cubic elemental silicon [Fd-3m], Na_i at the core of the undissociated 60° dislocation, Burgers vector 1/2⟨110⟩, line along ⟨110⟩, glide plane (111), core structure: glide set, with a 5/7 ring and its core atoms paired along the line, one defect per 15.4 Å of line by DFT (r2SCAN) → nearest-neighbor distance of Na at the dislocation core, charge state +1 2.81 angstrom, Löwdin charge on Na at the dislocation core in charge state +1 0.77 e, distance r from the core center, most stable site, charge state +1 0.9 angstrom, excess Voronoi volume of its most stable site in the clean dislocation core, for charge state +1 6.6 %